DFT results

| Formula | Symmetry | Method | Maximum longitudinal piezoelectric constant e33 [C/m2] | Maximum longitudinal piezoelectric coefficient d33 [pC/N] | Piezoelectric voltage coefficient g33 along the direction of its maximum [mV m/N] | Maximum shear piezoelectric coefficient [pC/N] | Hydrostatic piezoelectric coefficient dh [pC/N] | max. k_t² [%] |
|---|---|---|---|---|---|---|---|---|
| orthorhombic Sc6Ti2O13 | Amm2, no. 38 | DFT-LDA | 0.39 | 3.5 | 19.7 | 8.1 | 2.1 | 0.4 |